Q: What does rev-vdW-DF2 give for Hf(CH3O)(MeCp)2(CH3) adsorbed on Si-terminated HfSi(210) (axes b < c < a)?
A: The zero-point energy change on adsorption (ΔZPE) is 0.08 eV, the Bader net charge Q_ads is -0.22 e, the adsorbate-induced work function change, one adsorbate per 2.14 nm² is -0.78 eV and the largest harmonic frequency of the adsorbed species is 3159 cm^-1.

Q: What does HSE06 on r²SCAN geometries give for beryllium interstitial at the As-core 90-degree Shockley partial in cubic GaAs (F4̄3m, No. 216) (Burgers vector 1/6⟨112⟩, line along ⟨110⟩, glide plane (111), core structure: glide set, with the double-period reconstruction, one defect per 16.0 Å of line) (remark: the same calculation in r2SCAN missed its lab check in Si; includes the potential of a charged line, which depends on the cell)?
A: The defect–dislocation binding energy at E_F = E_V + 0.25 eV, positive for attraction is 0.63 eV and the defect–dislocation binding energy at E_F = E_V + 1.11 eV, positive for attraction is 2.93 eV.

Q: What does HSE06 on r²SCAN geometries give for the nearest metal to an H on metal at an O vacancy holding one H (charge -1; with two electrons trapped on metals) in amorphous InGaZnO_x (In/Ga/Zn molar ratio 3/2/1) (remark: such values missed their lab check; a learned potential made the glass; most sites may ionize in a larger cell; some sites include a lasting rearrangement of the glass; most sites are probably less stable than at charge +1)?
A: The absolute ⁶⁷Zn C_Q (mean of 4 sites where that metal is Zn) is 17.3 MHz, the unsigned ⁶⁷Zn QCC (C_Q), min. over 4 Zn sites is 7.7 MHz, the highest absolute value of C_Q(⁶⁷Zn) across 4 Zn-occupied sites is 30.1 MHz, the variability (1 SD) in the magnitude of the ⁶⁷Zn QCC (C_Q) across 4 Zn-occupied sites is 9.5 MHz, the magnitude of the ⁷¹Ga quadrupole coupling constant C_Q, averaged over 15 sites where the metal is Ga is 22.3 MHz and the smallest magnitude of the ⁷¹Ga quadrupole coupling constant C_Q over 15 sites where the metal is Ga is 10.6 MHz.

Q: What does HSE06 (partly with r²SCAN force constants) + T-matrix give for Ti substituting for C in 4H-SiC (4H, Ti on the C(h) site, relaxed off-center into an interstitial–vacancy-like configuration, q = +1, 1 unpaired electron) (remark: not checked against measurements; the defect's scattering is probably a little low; a charged defect's resonance can depend on the cell's size; leaves out scattering by the defect's spin or reorientation; from a small supercell, whose images affect the defect strongly)?
A: The lowest-lying phonon scattering resonance frequency, phase-shift derived, sharp or broad is 5.2 THz.

Task: estimate the r²SCAN ΔSCF result for Ru on Cd's site in zinc-blende CdTe (F-43m) (charge +2, atom: Te with 1 Ru at 2.55 Å and 3 Cd at 2.98 Å, 2.6 Å from the defect) (remark: such values missed their lab check, which had only other elements).
Answer: initial-state component of the tellurium 3d XPS chemical shift, referenced to the defect-free host 1.15 eV

Task: estimate the PBE0-D3(BJ)/SMD//B3LYP-D4 result for HF-induced splitting of Ga(OH)₂(H₂O)-AsH₂ (GaAs model cluster) at its Ga–As bond under aqueous conditions (1 additional explicit water molecule(s), 1 M etchant, pathway starting with coordination of the new group to the metal) (remark: this method missed its lab check; includes the metal's uptake of water; the metal may hold too few waters).
Answer: reactant-complex free energy at 25 °C, referenced to the free reactants -9.5 kJ mol⁻¹, Gibbs free energy of the first transition state (Ga-F bond formation and 2 H transfers) relative to the separated reactants at 25 °C 27.7 kJ mol⁻¹, ΔG(INT1) at 25 °C relative to separated reactants (scissile bond intact, incoming non-water ligand coordinated to the metal) -27.2 kJ mol⁻¹, Gibbs free energy change from the isolated reactants to the second transition state (involving 3 H transfers) at 25 °C 38.0 kJ mol⁻¹, free energy of intermediate 2, with the bond unbroken and a new non-aqua ligand on the metal centre, relative to the isolated reactants at 25 °C 6.7 kJ mol⁻¹ and product-complex free energy at 25 °C, referenced to the free reactants 0.4 kJ mol⁻¹

Q: What does HSE06 give for a V_O + NH complex near the a-La₂O₃/a-SiO₂ interface (a-La₂O₃ side of interface 1, d = 1.8 Å) (remark: one site in one model; a metastable level; the passivant doesn't stay bonded at the defect; includes a wider rearrangement of the stack; an unsure charge correction; this method missed its lab check)?
A: The Fermi level above the amorphous La₂O₃ VBM at which charge states +6 and +5 have equal formation energy is 2.15 eV, the Fermi level above the amorphous La₂O₃ VBM at which charge states +5 and +4 have equal formation energy is 1.81 eV, the Fermi level above the amorphous La₂O₃ VBM at which charge states +4 and +3 have equal formation energy is 2.38 eV, the Fermi level above the amorphous La₂O₃ VBM at which charge states +3 and +2 have equal formation energy is 2.41 eV and the Fermi level above the amorphous La₂O₃ VBM at which charge states +2 and +1 have equal formation energy is 3.22 eV.

Task: estimate the rev-vdW-DF2//r²SCAN+rVV10 result for the etch step *TiCl2 + *O + HF(g) + H2O(g) → *TiCl2-F + *O-H + H2O(g), where F is shared with Ti (HF splitting its H-F bond over TiCl2 and O, with H2O as the proton's relay) on chlorine-covered rutile TiO₂(110) with 2.6 on-top and 2.6 bridge-site Cl atoms per nm² (site with one Ti having initial d(Ti–O) = 1.83, 1.84, 1.96, 2.01 Å and d(Ti–Cl) = 2.47, 2.50 Å, cell area 1.15 nm²) (remark: not checked against measurements; includes the strain of a crowded layer; sensitive to the slab's thickness).
Answer: joint adsorption energy of both molecules prior to reaction, with negative values for bound states -1.93 eV

Task: estimate the PBEsol on rescaled r²SCAN geometries result for F at a vacancy trap on the C sublattice of cubic ZrC (Fm3̄m, No. 225) (F coordinated by 6 Zr, vacancy formation energy included, F referenced to F₂ gas and removed C to elemental C) (remark: not checked against measurements).
Answer: E_sol (no ZPE) -3.58 eV and solution energy with zero-point vibrational energy (ZPVE) evaluated at the r2SCAN level -3.57 eV

Task: estimate the HSE06 on r²SCAN geometries result for a Zn atom (bonded to 4 O; 2.24 Å from the defect) at interstitial H (charge -1; as a hydroxyl; nearest metals Zn at 2.2 Å, Zn at 2.4 Å, Zn at 2.5 Å, Zn at 2.5 Å and Zn at 2.6 Å) in amorphous In-Zn oxide (In:Zn = 1:3) (remark: such values missed their lab check; a learned potential made the glass; it may ionize in a larger cell; metals trap two of the electrons, and in HSE06 such forms are almost never as stable as charge +1).
Answer: ⁶⁷Zn NQCC (C_Q) 38.5 MHz

Task: estimate the result of a mean-field microkinetic model on RPBE//rev-vdW-DF2 (worse than guessing on published processes) for thermal atomic layer deposition of iridium on Ir(111) with Ir(acac)(CO)₂ followed by O₂ and then NH₃ (doses: 10 Pa for 2 s then 100 Pa for 10 s then 100 Pa for 10 s, with 5 s purges, acac: acetylacetonate) (remark: this model missed its lab check; the model has no sink for the precursor's carbon, so any that stays limits growth; etching, with solid C favoured; that may be false, as this functional puts deposition too far uphill; not yet steady; etching may be this functional's error).
Answer: net areal density of Ir atoms added per cycle at 200 °C -270 atoms/nm²

Q: What does r2SCAN give for an O atom (bonded to 1 In and 3 Ga; 3.86 Å from the defect) at an O vacancy holding two H (charge 0; as two H on metals; the missing O was bonded to 2 In and 1 Ga; nearest metals Ga at 1.9 Å, Ga at 2.7 Å, In at 2.9 Å, Ga at 3.2 Å and In at 3.3 Å) in amorphous indium-gallium oxide (1:2 In:Ga) (remark: such values missed their lab check; a learned potential made the glass)?
A: The ¹⁷O quadrupolar coupling constant C_Q is -2.77 MHz and the asymmetry η_Q of the quadrupole coupling tensor is 0.72.

Q: What does r²SCAN molecular dynamics give for one impact of a neutral 5 eV F atom on clean W(110) (incident at 90° to the surface plane, undeflected path 0.87 and 0.84 Å from W atoms at the top and 2.1 Å below it, respectively, target temperature 0 K, depth increasing inward from the highest host atom) (remark: one trajectory, not a mean)?
A: The change in potential energy ΔU at t = 39 fs is -4.65 eV, the change in potential energy ΔU at t = 46 fs is -4.39 eV, the change in potential energy ΔU at t = 75.8 fs is -2.35 eV, the change in potential energy ΔU at t = 106.2 fs is -3.20 eV, the change in potential energy ΔU at t = 138.7 fs is -2.50 eV and the change in potential energy ΔU at t = 177.8 fs is 0.51 eV.

Q: What does PBEsol give for the band of the wag of SiH2 bonded to two Ge (one mode per cell) at the reacting site before the step SiH2* → SiH* + H* (bridging neighbouring atoms of two dimers in one row (Ge and Ge)) on otherwise clean Si(001)-2×1 (2.4 nm² cell) (remark: not checked against measurements)?
A: The surface-normal component of the infrared intensity per cell is 0.0 km/mol.

Q: What does r2SCAN give for an O atom (neighbours Ga at 1.83 Å (which has 3 O), Zn at 1.91 Å (4 O), Zn at 1.97 Å (4 O); 3.16 Å from the defect) at an O vacancy holding one H (charge 0; as H on metal; the missing O was bonded to 1 Ga and 2 Zn; nearest metals Ga at 1.9 Å, Zn at 1.9 Å, Zn at 2.2 Å, Zn at 3.4 Å and Ga at 3.8 Å) in amorphous InGaZnO₄ (remark: a learned potential made the glass; it may ionize in a larger cell; this form is never the stable one in HSE06)?
A: The site-projected s spin magnetisation (PAW sphere) is 0.009 electrons and the spin-up minus spin-down p occupancy of the atom's PAW sphere is 0.044 electrons.

Q: What does r²SCAN+rVV10//rev-vdW-DF2 give for the reaction SiCl3I* → SiCl3* + I* on Si/Ti-terminated Ti5Si3(0001) (remark: the same calculation in rev-vdW-DF2 missed its lab check; run without spin, with rev-vdW-DF2's change with spin added; the program warned about an electronic state; it probably has a faster way to split)?
A: The E_TS − E_IS, with the adsorbed reactant as initial state is 0.30 eV and the transition-state energy referenced to the vapor-phase reactant is -2.28 eV.

Q: What does PBEsol give for grain-boundary diffusion of Mg along the (101̄2)[12̄10] symmetric tilt boundary of hcp Ru (remark: the same calculation in r2SCAN missed its lab check)?
A: The diffusion barrier of the Mg_RuV_Ru pair along [12̄10] is 2.64 eV, the diffusion barrier of the Mg_RuV_Ru pair along [101̄1̄] is 3.22 eV and the migration activation energy E_m of interstitial(cy) Mg parallel to [12̄10] is 1.07 eV.

Task: estimate the PBEsol result for W diffusion along the coincidence interface of Rh(111) with Al-terminated α-Al2O3(0001) (matched at 3:1 surface cells, rotated by 30°, Al2O3 strained by -2.2% and -2.2%) (remark: the same calculation in r2SCAN missed its lab check; an idealized interface; the cell's two interfaces act on each other across the thin layer).
Answer: excess energy of W on a substitutional site over the most favorable W configuration there 0.00 eV and energy of the W–vacancy pair on the Rh lattice sites above the W ground-state configuration there 0.96 eV

Q: What does r²SCAN+rVV10 give for the band of the bend of OH bonded to Si (mixed with the Si-O stretch of O bonded to Mg and Si; one mode per cell) at the reacting site after the step O-SiMe3* + MgCp2 → O-Mg(C5H5)* + Si(C5H5)Me3 (earlier: SiMe3(NMe2) binds at O-H and loses NMe2 as HNMe2) on Q³ α-cristobalite SiO₂(101) surface (4.9 SiOH nm⁻²) (1.6 nm² per periodic cell) (remark: not checked against measurements; the product may have lower forms)?
A: The surface-normal component of the infrared intensity per cell is 1.2 km/mol.

Task: estimate the r²SCAN+rVV10//rev-vdW-DF2 result for the reaction AlH(CH2CHCH2)* → Al(CH2CHCH2)* + H* on Al-terminated Ni2Al3(10-11) (remark: this method puts whole depositions too far uphill).
Answer: energy of reaction with all species adsorbed separately 0.22 eV

Q: What does rev-vdW-DF2 give for Zn_5 supported on non-terminated Ge(100) with a p(2×2) buckled-dimer structure (lowest-energy isomer identified, without surface reaction) (remark: the same calculation in r2SCAN+rVV10 missed its lab check)?
A: The island binding energy per atom with respect to well-separated adatoms (> 0 if bound) is 0.14 eV, the energy per metal atom referenced to the bulk phase of the metal is 0.10 eV, the mean adsorption energy per atom relative to free atoms (positive = exothermic) is 1.00 eV and the dissociation energy into adsorbed 3-atom and 2-atom clusters is 0.34 eV.

Task: estimate the HSE06+D3(BJ) result for S on O's site near the interface of amorphous Al2O3 on monolayer MoS2 (3.6 Å into the amorphous Al2O3 from interface 1, at a site bonded to 3 Al) (remark: one site in one model; includes a wider rearrangement of the stack; not converged with the cell's size; this method missed its lab check).
Answer: effective correlation energy U_eff at charge state +1 -0.58 eV

Task: estimate the r²SCAN+rVV10 result for the reaction Al* + 3 F* + 2 CH3COOH(g) → Al vacancy + AlF(CH3COO)2(g) + 2 HF(g) at a top Al atom (originally bonded to 5 F) on α-AlF3(01-12) at its fivefold site (1.92 nm² cell) (remark: this method missed its lab check on which materials etch).
Answer: ΔE_overall per atom removed 5.25 eV

Q: What does rev-vdW-DF2 give for atomic Cl adsorbed on Ni/Si-terminated NiSi(111) precovered with 0.6 iPr-dad per nm² (1.54 nm² cell, iPr-dad: 1,4-diisopropyl-1,4-diazabutadiene) (remark: this method missed its lab check on clean surfaces; the clean surface's cell may differ in width)?
A: The change in adsorption energy relative to the clean surface (positive = weaker binding) is -0.07 eV.

Task: estimate the r²SCAN with a full core hole result for an O atom (neighbours Ga at 1.87 Å (which has 4 O), In at 2.18 Å (5 O), In at 2.26 Å (3 O), In at 2.34 Å (6 O); 2.45 Å from the defect) at an O vacancy (charge 0; the missing O was bonded to 2 In and 1 Ga; nearest metals In at 1.4 Å, Ga at 1.8 Å, In at 2.9 Å, In at 3.3 Å and Zn at 3.5 Å) in amorphous InGaZnO_x (In/Ga/Zn molar ratio 3/1/1) (broadening of 1 eV, energy axis shifted so the ZnO peak matches experiment) (remark: not checked against measurements; a learned potential made the glass; includes a lasting rearrangement of the glass).
Answer: O K-edge absorption intensity at the top of peak 1 of 5 (as a cross section) 1.06 Mb, maximum cross-section σ_max of O K-edge absorption peak 2 of 5 0.64 Mb, peak absorption cross section σ_peak at the oxygen K edge (3rd peak out of 5) 0.81 Mb, O K-edge XAS peak cross-section (peak 4 of 5) 0.46 Mb and O K-edge XAS peak cross-section (peak 5 of 5) 0.44 Mb

Q: What does r²SCAN+rVV10 give for a C atom (bonded to 3 H and C; one of 6 alike) of intact adsorbed W(NtBu)2(NMe2)2 on a-Al₂O₃ functionalized with OH at 7.2 groups/nm² (surface concentration Γ = 0.45 nm⁻²) (remark: one small patch, and a learned potential made the glass; the surface is metastable, as it has a lower form; at best metastable, as a reacted form is lower)?
A: The r(C-H) is 1.09 Å, the length of the C–C bond is 1.53 Å and the vertical offset Δz from the highest non-H atom of the pre-adsorption surface is 4.3 Å.

Task: estimate the harmonic transition-state theory on RPBE//rev-vdW-DF2 result for the elementary step Mo(CO)₆* + * → Mo(CO)₅* + CO* on Mo(321).
Answer: log10 of the forward rate coefficient in s⁻¹ at 200 °C 12.5, log10 of the forward rate coefficient in s⁻¹ at 300 °C 12.5, log10 of the forward rate coefficient in s⁻¹ at 400 °C 12.5 and base-10 logarithm of the per-site reverse rate constant in s⁻¹ at 300 °C and unit coverages 4.3

Task: estimate the optB88-vdW on rev-vdW-DF2 geometries result for an ordered monolayer of the carboxylic acid C7H5F9O2 (R-COOH → RCOO* + ½ H2, R = 1H,1H,2H,2H-perfluorohexyl) on clean Ag(111) (packing density 2.32 molecules/nm², 1 per supercell) (remark: this kind of calculation missed its lab check; such changes were mostly too negative; noisy by about 0.05 eV).
Answer: change in work function after coating (Δφ) -0.43 eV

Q: What does PBEsol give for a single W adatom on Cu(111) with Ga in a quarter of its top layer (remark: not checked against measurements; functionals disagree on its spin; the added element's arrangement is assumed)?
A: The activation energy for adatom hopping along the easiest direction is 0.182 eV and the adatom–substrate atom exchange barrier is 0.583 eV.

Task: estimate the rev-vdW-DF2 result for the band of the N-C stretch of CH3 bonded to N (mixed with the N-C stretch of CH2 bonded to C and N; C-C stretch of CH3 bonded to C; the higher in wavenumber of 2 such; one mode per cell) at the reacting site before the step N-Hf(NH2)(NEtMe)2* + NH3 → N-Hf(NH2)2(NEtMe)* + HNEtMe (earlier: Hf(NEtMe)4 binds at N-H and loses NEtMe as HNEtMe, then NH3 replaces the grafted group's NEtMe with NH2, releasing HNEtMe) on (0001)-oriented β-Si₃N₄ with 6.0 NH₂ and 6.0 NH surface species per nm² (1.5 nm² per periodic cell) (remark: such values missed their lab check in r2SCAN+rVV10).
Answer: vibrational frequency in the harmonic approximation 1107 cm^-1

Q: What does PBEsol ΔSCF on r²SCAN+rVV10 geometries give for a surface Al atom (bonded to F and 3 N; 1.7 Å below the adsorbate-free surface's top heavy atom) beside reacted SiMe3Cl (split into C3H9Si (on F) and Cl (on Al)) on AlN(0001) surface with three F atoms per four surface Al atoms (surface concentration Γ = 1.00 nm⁻²) (remark: its lab check passed, but had no case like this; the slab has an unscreened polarization field; the slab's own field lowers the top's lines by roughly 0.55 eV against the substrate's; its calibration, in a metal, may not carry over; other products may be lower)?
A: The Al 2p3/2 binding energy (referenced to the vacuum level of the adsorbate-free surface, calibrated to one measured line) is 79.48 eV.

Q: What does PBEsol on HSE06 geometries give for Tc substituting for Sn in rutile SnO₂ (charge 0, spin 3/2, about D2h symmetry, nucleus: Tc with 6 O at 2.02 to 2.03 Å, part of the defect and with the most spin) (remark: transition-metal guests' couplings missed their lab check; the orbital term is left out, and may be large)?
A: The ⁹⁹Tc Fermi-contact hyperfine constant is -216 MHz and the ⁹⁹Tc dipolar hyperfine constant b (A∥ = a + 2b) is -6.34 MHz.